First-principles data

Si, substitutional palladium impurity, ground-state configuration in each charge state / HSE (remark: the spin is unsure; a charge isn't stable at this strain) / transition level above the valence band top at -2% biaxial strain in the (001) plane in the most favourable orientation (0/-1): 0.944 eV